DFT results

Calculations on N$_{2}$H$_{4}$ on NH/Ru(0001) at a precoverage of 9.8 NH/nm² (1.02 nm² of surface per periodic cell) with optB88-vdW//rev-vdW-DF2 (remark: the same calculation in rev-vdW-DF2 missed its lab check on clean surfaces; the layer rearranges into a higher form than its reference, and a lower one may exist) yield an adsorption energy (negative if bound) of -0.76 eV and a change in adsorption energy from the clean surface (positive if weaker) of 0.92 eV. Calculations on TaF$_{5}$ precursor or reactant on a fluorinated α-Al$_{2}$O$_{3}$(0001) surface with 15.3 bridging fluorine atoms per nm² (0.73 intact molecules per nm²) with r2SCAN+rVV10 (remark: not checked against measurements; counts from the monomer, though the vapour can be largely dimers) yield an adsorption energy (negative if bound) of -0.37 eV. Calculations on SiHCl$_{3}$ on the siloxane-terminated α-quartz SiO$_{2}$(0001) surface (0.70 intact molecules per nm²) with HSE06-D3//r2SCAN+rVV10 (remark: not checked against measurements) yield an adsorption energy (negative if bound) of -0.44 eV. Calculations on MeSH adsorbed on bare CoSi2(111), ending in a Si-Co-Si trilayer (coverage 0.91 per nm², intact) with vdW-DF2 (remark: not checked against measurements) yield an adsorption energy (negative if bound) of -0.37 eV.